Simulation summary

* OH-terminated m-HfO$_2$(-111) (terminal OH: 2.3 nm⁻², bridging OH: 2.3 nm⁻²), Hf atom (in C8H13HfO; bonded to O and 6 C, and to 2 O of the surface) of the adsorbed product of the step O-H* + Hf(MeCp)2Me(OMe) → O-Hf(MeCp)Me(OMe)* + MeCpH, coverage 0.76 per nm²: HSE06 ΔSCF on r2SCAN+rVV10 geometries (remark: its lab check passed, but had no case like this; its calibration, in a metal, may not carry over; the product may have lower forms; less sure for a transition metal in a compound) Hf 4f7/2 BE (vs. E$_{vac}$ of the adsorbate-free surface, one-point calibration to experiment) 20.94 eV